Simulation summary

Q: What does scalar-relativistic MP2 give for a single gas-phase pair of neutral S and Hg atoms (most stable electronic state found, E = 0 for the dissociated atoms) (remark: not checked against measurements)?
A: The pair interaction energy at an interatomic distance of 1.8 Å is 2.305 eV, the pair interaction energy at an interatomic distance of 2 Å is 0.092 eV, the pair interaction energy at an interatomic distance of 2.2 Å is -0.428 eV and the pair interaction energy at an interatomic distance of 2.4 Å is -0.251 eV.

Q: What does scalar-relativistic PBE0 give for a single gas-phase pair of neutral In and Hg atoms (most stable electronic state found, E = 0 for the dissociated atoms) (remark: not checked against measurements)?
A: The pair interaction energy at an interatomic distance of 0.9 Å is 516.1 eV, the pair interaction energy at an interatomic distance of 1 Å is 330.1 eV, the pair interaction energy at an interatomic distance of 1.1 Å is 215.2 eV, the pair interaction energy at an interatomic distance of 1.2 Å is 142.3 eV, the pair interaction energy at an interatomic distance of 1.3 Å is 93.25 eV and the pair interaction energy at an interatomic distance of 1.4 Å is 61.33 eV.

Task: estimate the scalar-relativistic r2SCAN result for an isolated pair of neutral N and Nb atoms (lowest electronic state found, relative to the separate atoms) (remark: not checked against measurements).
Answer: pair interaction energy at an interatomic distance of 0.15 Å 9481.6 eV, pair interaction energy at an interatomic distance of 0.2 Å 5566.7 eV, pair interaction energy at an interatomic distance of 0.25 Å 3563.1 eV, pair interaction energy at an interatomic distance of 0.3 Å 2348.4 eV, pair interaction energy at an interatomic distance of 0.35 Å 1598.1 eV and pair interaction energy at an interatomic distance of 0.4 Å 1123.3 eV

Task: estimate the scalar-relativistic CCSD(T) result for a homonuclear pair of neutral nitrogen atoms in isolation (most stable electronic state found, E = 0 for the dissociated atoms) (remark: not checked against measurements).
Answer: pair interaction energy at an interatomic distance of 0.7 Å 24.65 eV, pair interaction energy at an interatomic distance of 0.8 Å 4.742 eV, pair interaction energy at an interatomic distance of 0.9 Å -4.713 eV and pair interaction energy at an interatomic distance of 1 Å -8.578 eV

Q: What does scalar-relativistic PBE0 give for a single gas-phase pair of neutral Ar and Xe atoms (most stable electronic state found, E = 0 for the dissociated atoms) (remark: the same calculation in r2SCAN missed its lab check on noble gases' repulsion below 80 eV)?
A: The pair interaction energy at an interatomic distance of 0.25 Å is 10010.1 eV, the pair interaction energy at an interatomic distance of 0.3 Å is 6593.4 eV, the pair interaction energy at an interatomic distance of 0.35 Å is 4448.5 eV, the pair interaction energy at an interatomic distance of 0.4 Å is 3129.1 eV, the pair interaction energy at an interatomic distance of 0.45 Å is 2283.3 eV and the pair interaction energy at an interatomic distance of 0.5 Å is 1718.7 eV.

Task: estimate the scalar-relativistic ωB97M-V result for a single gas-phase pair of neutral Ge and Sn atoms (most stable electronic state found, E = 0 for the dissociated atoms) (remark: not checked against measurements).
Answer: pair interaction energy at an interatomic distance of 0.7 Å 765.8 eV, pair interaction energy at an interatomic distance of 0.8 Å 470.3 eV, pair interaction energy at an interatomic distance of 0.9 Å 287.0 eV, pair interaction energy at an interatomic distance of 1 Å 175.3 eV, pair interaction energy at an interatomic distance of 1.1 Å 108.6 eV and pair interaction energy at an interatomic distance of 1.2 Å 68.49 eV

Task: estimate the scalar-relativistic MP2 result for an isolated pair of neutral Sr and Ru atoms (lowest electronic state found, relative to the separate atoms) (remark: not checked against measurements).
Answer: pair interaction energy at an interatomic distance of 0.45 Å 3432.1 eV, pair interaction energy at an interatomic distance of 0.5 Å 2455.7 eV, pair interaction energy at an interatomic distance of 0.6 Å 1366.8 eV, pair interaction energy at an interatomic distance of 0.7 Å 819.1 eV, pair interaction energy at an interatomic distance of 0.8 Å 503.3 eV and pair interaction energy at an interatomic distance of 0.9 Å 306.3 eV

Q: What does scalar-relativistic CCSD(T) give for a single gas-phase pair of neutral Mn and Zn atoms (most stable electronic state found, E = 0 for the dissociated atoms) (remark: not checked against measurements)?
A: The pair interaction energy at an interatomic distance of 2.4 Å is 0.631 eV, the pair interaction energy at an interatomic distance of 2.6 Å is 0.301 eV and the pair interaction energy at an interatomic distance of 2.8 Å is 0.134 eV.

Q: What does scalar-relativistic PBE0 give for a single gas-phase pair of neutral Cd and Re atoms (most stable electronic state found, E = 0 for the dissociated atoms) (remark: not checked against measurements; lacks spin-orbit coupling, which matters here)?
A: The pair interaction energy at an interatomic distance of 1.8 Å is 10.68 eV, the pair interaction energy at an interatomic distance of 2 Å is 4.845 eV, the pair interaction energy at an interatomic distance of 2.2 Å is 2.083 eV, the pair interaction energy at an interatomic distance of 2.4 Å is 0.846 eV, the pair interaction energy at an interatomic distance of 2.6 Å is 0.254 eV and the pair interaction energy at an interatomic distance of 2.8 Å is -0.005 eV.

Task: estimate the scalar-relativistic MP2 result for a single gas-phase pair of neutral Lu and Pt atoms (most stable electronic state found, E = 0 for the dissociated atoms) (remark: not checked against measurements; lacks spin-orbit coupling, which matters here).
Answer: pair interaction energy at an interatomic distance of 1.1 Å 164.7 eV, pair interaction energy at an interatomic distance of 1.2 Å 99.47 eV, pair interaction energy at an interatomic distance of 1.3 Å 59.35 eV, pair interaction energy at an interatomic distance of 1.4 Å 34.47 eV, pair interaction energy at an interatomic distance of 1.5 Å 18.72 eV and pair interaction energy at an interatomic distance of 2 Å -5.085 eV

Task: estimate the scalar-relativistic LDA result for a single gas-phase pair of neutral Cl and Ge atoms (most stable electronic state found, E = 0 for the dissociated atoms) (remark: not checked against measurements).
Answer: pair interaction energy at an interatomic distance of 0.5 Å 1061.1 eV, pair interaction energy at an interatomic distance of 0.6 Å 577.2 eV, pair interaction energy at an interatomic distance of 0.7 Å 330.1 eV, pair interaction energy at an interatomic distance of 0.8 Å 202.2 eV, pair interaction energy at an interatomic distance of 0.9 Å 129.8 eV and pair interaction energy at an interatomic distance of 1 Å 84.79 eV

Q: What does scalar-relativistic MP2 give for an isolated pair of neutral Si and Pd atoms (lowest electronic state found, relative to the separate atoms) (remark: not checked against measurements)?
A: The pair interaction energy at an interatomic distance of 1.2 Å is 35.15 eV, the pair interaction energy at an interatomic distance of 1.3 Å is 20.29 eV, the pair interaction energy at an interatomic distance of 1.4 Å is 10.85 eV, the pair interaction energy at an interatomic distance of 1.5 Å is 4.853 eV, the pair interaction energy at an interatomic distance of 1.6 Å is 1.048 eV and the pair interaction energy at an interatomic distance of 1.8 Å is -2.697 eV.

Q: What does scalar-relativistic MP2 give for a single gas-phase pair of neutral Zr and Re atoms (most stable electronic state found, E = 0 for the dissociated atoms) (remark: not checked against measurements; lacks spin-orbit coupling, which matters here; far from CCSD(T), as second order isn't enough)?
A: The pair interaction energy at an interatomic distance of 1.4 Å is 23.39 eV, the pair interaction energy at an interatomic distance of 1.5 Å is 10.40 eV, the pair interaction energy at an interatomic distance of 1.6 Å is 2.527 eV and the pair interaction energy at an interatomic distance of 1.8 Å is -4.760 eV.

Task: estimate the scalar-relativistic MP2 result for a single gas-phase pair of neutral Ru and W atoms (most stable electronic state found, E = 0 for the dissociated atoms) (remark: not checked against measurements; lacks spin-orbit coupling, which matters here).
Answer: pair interaction energy at an interatomic distance of 1.2 Å 73.34 eV and pair interaction energy at an interatomic distance of 1.3 Å 40.27 eV

Task: estimate the scalar-relativistic CCSD(T) result for a single gas-phase pair of neutral Mo and Pd atoms (most stable electronic state found, E = 0 for the dissociated atoms) (remark: not checked against measurements).
Answer: pair interaction energy at an interatomic distance of 1 Å 193.9 eV, pair interaction energy at an interatomic distance of 1.1 Å 119.1 eV, pair interaction energy at an interatomic distance of 1.2 Å 73.54 eV, pair interaction energy at an interatomic distance of 1.3 Å 45.15 eV, pair interaction energy at an interatomic distance of 1.4 Å 27.47 eV and pair interaction energy at an interatomic distance of 1.5 Å 16.54 eV

Task: estimate the scalar-relativistic r2SCAN result for an isolated pair of neutral Ru and Xe atoms (lowest electronic state found, relative to the separate atoms) (remark: not checked against measurements).
Answer: pair interaction energy at an interatomic distance of 2.4 Å 0.804 eV, pair interaction energy at an interatomic distance of 2.6 Å 0.385 eV, pair interaction energy at an interatomic distance of 2.8 Å 0.125 eV, pair interaction energy at an interatomic distance of 3 Å 0.017 eV and pair interaction energy at an interatomic distance of 3.25 Å -0.029 eV